According to HSE06, a calcium monovacancy complexed with a hydrogen interstitial in CaF$_2$ (Fm$\bar{3}$m) has an E$_{bind}$ for (V$_\text{Ca}$-H$_\text{i}$)$^{0}$ formed from V$_\text{Ca}^{-1}$ + H$_\text{i}^{+1}$ (positive = bound) of 1.83 eV and an E$_{bind}$ for (V$_\text{Ca}$-H$_\text{i}$)$^{-1}$ formed from V$_\text{Ca}^{-2}$ + H$_\text{i}^{+1}$ (positive = bound) of 2.17 eV.
At the HSE06 level, Li on Ga's site next to Mn on Ga's site in wurtzite GaN (P63mc) shows an E$_{bind}$ for (Li$_\text{Ga}$-Mn$_\text{Ga}$)$^{+1}$ formed from Li$_\text{Ga}^{0}$ + Mn$_\text{Ga}^{+1}$ (positive = bound) of 1.25 eV, an E$_{bind}$ for (Li$_\text{Ga}$-Mn$_\text{Ga}$)$^{0}$ formed from Li$_\text{Ga}^{-1}$ + Mn$_\text{Ga}^{+1}$ (positive = bound) of 1.42 eV, an E$_{bind}$ for (Li$_\text{Ga}$-Mn$_\text{Ga}$)$^{-1}$ formed from Li$_\text{Ga}^{-1}$ + Mn$_\text{Ga}^{0}$ (positive = bound) of 1.03 eV, an E$_{bind}$ for (Li$_\text{Ga}$-Mn$_\text{Ga}$)$^{-2}$ formed from Li$_\text{Ga}^{-2}$ + Mn$_\text{Ga}^{0}$ (positive = bound) of 0.37 eV and an E$_{bind}$ for (Li$_\text{Ga}$-Mn$_\text{Ga}$)$^{-3}$ formed from Li$_\text{Ga}^{-2}$ + Mn$_\text{Ga}^{-1}$ (positive = bound) of -0.95 eV.
At the PBE0 level, N on O's site next to S on O's site in monoclinic HfO2 (P21/c) (remark: N_O–S_O(+5) may not be converged; the host may rearrange around N_O(+3); a level of N_O–S_O may be missing) shows an E$_{bind}$ for (N$_\text{O}$-S$_\text{O}$)$^{+5}$ formed from N$_\text{O}^{+3}$ + S$_\text{O}^{+2}$ (positive = bound) of 2.08 eV.
According to HSE06, the oxygen self-interstitial complexed with the oxygen self-interstitial in cubic Y$_2$O$_3$ (Ia$\bar{3}$) has an E$_{bind}$ for (O$_\text{i}$-O$_\text{i}$)$^{+2}$ formed from O$_\text{i}^{+1}$ + O$_\text{i}^{+1}$ (positive = bound) of -0.21 eV, an E$_{bind}$ for (O$_\text{i}$-O$_\text{i}$)$^{+1}$ formed from O$_\text{i}^{0}$ + O$_\text{i}^{+1}$ (positive = bound) of 0.19 eV, an E$_{bind}$ for (O$_\text{i}$-O$_\text{i}$)$^{0}$ formed from O$_\text{i}^{0}$ + O$_\text{i}^{0}$ (positive = bound) of 0.09 eV and an E$_{bind}$ for (O$_\text{i}$-O$_\text{i}$)$^{-2}$ formed from O$_\text{i}^{-2}$ + O$_\text{i}^{0}$ (positive = bound) of 0.35 eV.